We ran r2SCAN on Cr₄TaW₄ (space group I4/mmm) (+2% (001) biaxial strain) and found that its out-of-plane strain ε⊥ for the (001) orientation is -1.427 %.
We ran r2SCAN on Sr2CuAuO4 (space group C2/m) (remark: doubtful: two programs disagree under PBEsol) and found that its average electron effective mass is 1.58 mₑ.
When GeLi₂Te₃ (space group Imm2) is calculated with HSE06, the mean atomic volume is 30.1 Å³/atom.
We ran LDA on IrCo (space group Pm-3m) (remark: not the ground state) and found that its mean atomic volume is 12.0 Å³/atom.
We ran rev-vdW-DF2+U on Bi₂O₆RuTi (space group R3) and found that its mh* (harmonic average over directions) is 1.676 mₑ.
When Al₂Co₂IrMn₂Pd (space group P-4m2) is calculated with r2SCAN, the net magnetization is 1.15 μB/atom.
When AuBa₄Pt (space group C2/m) is calculated with LDA, the mean atomic volume is 41.4 Å³/atom.
We ran HSE06+D3(BJ) on delta-Sb₂Te (sheared by +3% between the [11-20] and [1-100] axes) and found that its electronic density of states near the Fermi level (within about 0.2 eV) is 0.078 states/eV per atom, its strain-induced change in total energy is 2.985 meV/atom and its stress in shear is 1.097 GPa.
When PdSiTe (space group Pca2₁) (+2% (100) biaxial strain) is calculated with SevenNet-l3i5 (machine-learned potential), the strain-induced change in total energy is 3.820 meV/atom and the ⟨σ∥⟩ (tension positive) is 1.413 GPa.
When SiSn (space group P3m1) is calculated with r2SCAN, the mh* (harmonic average over directions) is 0.128 mₑ.
We ran HSE06 on BiPd₄SbSn₂ (space group I-4m2) (using the Au₄Sn₂BiSb cell parameters) and found that its calculated Eg is 0.00 eV.
When cubic perovskite F₃NiTl (+2% (110) biaxial strain) is calculated with MACE-MPA-0 (machine-learned potential), the strain-induced change in total energy is 4.266 meV/atom and the ⟨σ∥⟩ (tension positive) is 2.348 GPa.
When Y3Hg4Al2 (space group C2/m) is calculated with HISS, the calculated Eg is 0.00 eV.
We ran optB88-vdW on Au₄Ge₃SiY₄ (space group Cm) (-1.2% (010) biaxial strain) and found that its calculated Eg is 0.00 eV.
When B₇N₅P₂ (space group R3m) is calculated with r2SCAN, the electronic density of states near the Fermi level (within about 0.4 eV) is 0.048 states/eV per atom.
When OZr₂ (space group P-3m1) is calculated with RPA@r2SCAN, the formation energy per atom is -1.89 eV/atom.